First-principles data

Formula & Symmetry & Case & Theory & Remark & Reorganization energy in charge state -2, from the optimized geometry of charge state -3 [eV] & SHR in charge state -2, from the geometry of charge state -3 & 1D effective phonon energy ħΩ, charge -2, -2/-3 CCD [meV] & Reorganization energy in charge state -3, from the optimized geometry of charge state -2 [eV] & SHR in charge state -3, from the geometry of charge state -2 & 1D effective phonon energy ħΩ, charge -3, -2/-3 CCD [meV] \\
\hline
monoclinic HfO2 & P21/c & W on Hf's site next to interstitial H, net spin 1 μB at charge -2 and 0 μB at charge -3 & HSE06 & such values missed their lab check & 0.89 & 25 & 28 & 0.84 & 22 & 30 \\